Q: What does r2SCAN give for amorphous Al$_{25.1}$Hf$_9$Ti$_{3.4}$O$_{62.5}$ (remark: a learned potential made the glass)?
A: The static dielectric constant is 13.3.

Task: estimate the r2SCAN result for amorphous CoBC (atomic ratio Co:B:C = 68:22:10) (remark: a learned potential made the glass).
Answer: density 8.015 g/cm³, mean coordination 11.3, mean bond length 2.327 Å and formation energy 0.107 eV/atom